When rhombohedral PbGeMo₂Te₆ (R3, #146) is calculated with DFT-HSE06, the calculated energy gap is 0.00 eV.
We ran DFT (LDA) on rhombohedral Co₃Pd₃Sn₂ intermetallic (R3m, #160) and found that its calculated energy gap is 0.00 eV.